DFT results

Q: What does SevenNet-l3i5 (machine-learned potential) give for AgCoTa2 (space group Pmm2, no. 25) (remark: without LO-TO splitting)?
A: The highest Γ-point phonon frequency is 200 cm-1.

Task: estimate the r2SCAN result for Cu2S2SeSn (space group Cmc21, no. 36) (remark: without LO-TO splitting).
Answer: highest Γ-point phonon frequency 348 cm-1